Simulation summary

Q: What does binary-encounter-Bethe (BEB) theory on G0W0 levels//ωB97X-D3(BJ) give for gaseous RhCp(thf) (name: (cyclopentadienyl)(tetrahydrofuran)rhodium) (remark: not checked against measurements)?
A: The electron-impact ionization rate coefficient (Maxwellian electrons, kT = 2 eV) is 3.2e-15 m³/s, the electron-impact ionization rate coefficient (Maxwellian electrons, kT = 3 eV) is 1.5e-14 m³/s, the electron-impact ionization rate coefficient (Maxwellian electrons, kT = 5 eV) is 6.8e-14 m³/s and the electron-impact ionization rate coefficient (Maxwellian electrons, kT = 10 eV) is 2.8e-13 m³/s.

Q: What does DFT-r2SCAN give for the Al_Zr–Y_Zr center in HfZrO4 (HZO) (Pc, No. 7) (polar orthorhombic phase, Hf and Zr in alternate (001) planes, charge 0, atom: Al with 6 O at 1.84 to 2.17 Å, part of the defect)?
A: The Bader charge of Al (ground state) is 2.51 e.

Q: What does RPBE//rev-vdW-DF2 give for Zr(MeCp)2(CH3) adsorbed on Al-terminated D023-ZrAl3(110) (remark: the same calculation in rev-vdW-DF2 missed its lab check; some starts fell apart, so it may be short-lived)?
A: The formation energy (against Zr(s), CH4(g) and H2(g)) is 13.25 eV.

Q: What does DFT-r2SCAN give for an O atom (bonded to 1 In and 2 Ga at 1.82 to 2.11 Å) (the lower in coupling of 2 such) in amorphous In-Ga oxide (In:Ga = 1:5) (defect-free, quenched sample 6) (remark: such values missed their lab check; a learned potential made the glass)?
A: The quadrupole coupling C_Q of ¹⁷O is 4.64 MHz and the field-gradient asymmetry η is 0.22.

Task: estimate the ωB97M-V//ωB97X-D3(BJ) result for the gas-phase oxidative addition Ir(acac)(cod) + N2H4 → Ir(acac)(NH2)2(cod) (acac: acetylacetonate, cod: 1,5-cyclooctadiene) (remark: this method missed its lab check on transition metals' reaction enthalpies).
Answer: reaction enthalpy at 298 K -37.2 kJ/mol, Gibbs energy of reaction at 100 °C and 1 bar 28.4 kJ/mol, Gibbs energy of reaction at 200 °C and 1 bar 45.5 kJ/mol, Gibbs energy of reaction at 300 °C and 1 bar 62.3 kJ/mol and Gibbs energy of reaction at 400 °C and 1 bar 78.7 kJ/mol

Task: estimate the rev-vdW-DF2 result for the reaction Mo((CH3)3CN)2Cl2* → Mo((CH3)3CN)Cl2* + (CH3)3CN* on Mo(110) precovered with 3.4 C2H5 per nm² (A = 1.75 nm²) (remark: this method missed its lab check on clean surfaces' barriers; it may split as it lands).
Answer: activation barrier from the adsorbed reactant 0.72 eV

Q: What does optB88-vdW//rev-vdW-DF2 give for the reaction Ru(CH2CHCHCH2)(PhEt)(g) + 2 CH3OH(g) → Ru(s) + 6 C2H4(g) + 2 CO(g) (PhEt: ethylbenzene) (remark: this method missed its lab check, putting depositions too far uphill)?
A: The electronic reaction energy is 3.83 eV, the reaction free energy with each gas at 1 bar (200 °C) is -0.60 eV, the reaction free energy with each gas at 1 bar (300 °C) is -1.42 eV and the reaction free energy with each gas at 1 bar (400 °C) is -2.22 eV.

Q: What does binary-encounter-Bethe (BEB) theory on Hartree-Fock orbitals with an ωB97M-V threshold give for gaseous MnO2Cl (name: chlorodioxomanganese) (remark: not checked against measurements; its ionization threshold is unsure; Hartree-Fock's electronic state differs from DFT's, so it's rougher; a ground state's spin is unsure)?
A: The total electron-impact ionization cross section at 12 eV is 0.0165 Å².

Task: estimate the LAK on r2SCAN geometries result for an O atom (bonded to 1 Ga and 2 Zn; 3.87 Å from the defect) at an O vacancy holding one H (charge -1; as H on metal; the missing O was bonded to 1 Ga and 2 Zn; nearest metals Zn at 1.4 Å, Ga at 1.6 Å, Zn at 2.3 Å, Zn at 3.2 Å and Zn at 3.3 Å) in amorphous Ga-Zn-O with Ga:Zn = 1:2 (remark: such values missed their lab check; a learned potential made the glass; metals trap two of the electrons, and in HSE06 such forms are almost never as stable as charge +1).
Answer: quadrupole coupling C_Q of ¹⁷O 4.54 MHz

Task: estimate the r2SCAN+rVV10 on rev-vdW-DF2 geometries result for an ordered monolayer of the thiol C8H18S (R-SH → RS* + H*, R = octyl, H* on a surface anion) on bare RuO2(110) (3.4 molecules per nm², 2 per cell) (remark: not checked against measurements; r2SCAN+rVV10's magnetism here may be an artefact).
Answer: work function of the uncoated surface 5.61 eV

Q: What does DFT-PBEsol give for a lone Ru adatom on the W-alloyed Cu(100) surface, with W in 25% of top-layer sites (remark: a lower site may have been missed; the added element's arrangement is assumed)?
A: The distance to the nearest W atom (at the easiest hop's saddle) is 2.14 Å, the height above the clean surface's outermost atom (at the easiest hop's saddle) is 1.59 Å, the Bader charge (at the easiest hop's saddle) is -0.17 e and the magnitude of its Hirshfeld spin moment (at the easiest hop's saddle) is 0.00 μB.

Q: What does RPBE give for Mo-Si divacancy in MoSi2 (I4/mmm) (remark: the same calculation in r2SCAN missed its lab check on diffusion in compounds; uses lower magnetic states in which it wasn't relaxed; may not be converged with the cell's size)?
A: The effective formation energy (stoichiometric crystal at 300 °C) is 3.65 eV.

Task: estimate the DFT-HSE06 result for a Si dangling bond (backed by two O and one Si) with added OH near the interface of SiO2 on Si(001) (model 2) (d_int = 0.9 Å (in a-SiO2, from interface #1)) (remark: one site in one model).
Answer: net spin moment (charge state 0) 0.00 μB

Q: What does r2SCAN+rVV10 give for a 6-atom Rh cluster on α-cristobalite SiO2(101) with 4.9 NH2 per nm² (lowest heaped or upright form) (remark: may include a change of the surface itself; the surface is metastable, as it has a lower form)?
A: The shortest Rh-Rh distance within the cluster is 2.43 Å, the shortest distance to a surface N atom is 2.23 Å, the net Bader charge on the cluster is -0.16 e, the net Hirshfeld spin moment on the cluster is 7.8 μB and the adhesion energy against the free cluster frozen in this shape (positive if bound) is 3.23 eV.

Task: estimate the DFT-r2SCAN result for a Zn atom (bonded to 4 O; 3.43 Å from the defect) at an O vacancy (charge +2; the missing O was bonded to 1 In, 1 Ga and 2 Zn; nearest metals Zn at 2.2 Å, Ga at 2.3 Å, Zn at 2.4 Å, In at 2.6 Å and Zn at 3.4 Å) in non-crystalline In–Ga–Zn oxide with [In]:[Ga]:[Zn] = 2:1:3 (remark: not checked against measurements; a learned potential made the glass; without the cell's charged background, about 0.2 eV higher per unit of positive charge; with the core hole its sign may differ).
Answer: initial-state Zn 1s binding-energy shift (relative to its element's mean in the defect-free film) -0.18 eV and initial-state Zn 1s binding-energy shift (relative to the same atom without the defect) 0.08 eV

Task: estimate the DFT-PBEsol result for randomly distributed substitutional Sn on Al sites in RuAl (ruthenium aluminide) (Pm-3m, No. 221) (c = 25.0/100 per lattice site, or 50% relative to Al sites only).
Answer: density 9.82 g/cm³ and volume change from the perfect crystal with as many sites (uncertain by 0.5 points or more) 11.5 %